Computed values

Task: estimate the vdW-DF-cx result for ZrWMoN2 (Cc) (remark: doubtful: it includes the strain energy of another functional's geometry).
Answer: formation energy -1.00 eV per atom

Task: estimate the HSE12s result for PdCu2 (Fd-3m).
Answer: volume 13.1 Å³ per atom